Calculated properties

Within LDA, the (100) surface of Co7Cu (Imm2) (4.9 Å film) is found to have a magnetic moment of 1.5 μB/atom.